Compound; Case; Functional; Remark; Core-level Si 2p3/2 binding energy (from the vacuum level of the adsorbate-free surface, calibrated to one measured line) [eV]; Core-level Si 2p3/2 binding-energy shift (relative to the substrate's own line) [eV]
dried a-SiO2 with strained, exposed Si atoms and 1.4 free OH groups per nm²; "surface Si atom (bonded to 4 O, and to N of the adsorbate; 1.4 Å below the adsorbate-free surface's top heavy atom) beside intact adsorbed Sn(NMe2)4, surface coverage 0.69 nm⁻²"; HSE06 ΔSCF on r2SCAN+rVV10 geometries; "its lab check passed, but had no case like this; one small patch, and a learned potential made the glass; the surface is metastable, as it has a lower form"; 109.12; 0.27